Computed values

With PET-OMat-S (machine-learned potential), we obtain for Hf2Fe7 (C2/m) an average volume per atom of 13 Å³ per atom.